Task: estimate the HSE06 result for CuTa$_{2}$O$_{6}$ in P$\bar{4}$2$_{1}$m, #113 (remark: doubtful: it includes the strain energy of another functional's geometry).
Answer: total energy with respect to the P42/mnm-ordered phase 0.218 meV/atom